[PET-OMat-S (machine-learned potential)] Ag2AsS3 (Imm2), biaxial ε∥ = -4.5%, (100) plane: energy relative to the unstrained cell = 18.46 meV/atom, mean in-plane stress, positive in tension = -2.769 GPa